First-principles data

Crystal	Space group	Case	Functional	Electron affinity χ [eV]
orthorhombic YAgZrS4 (0 1 1) surface	Imma	terminated by a half layer of Y, with Ag beneath, from the bulk band edges	r2SCAN	3.34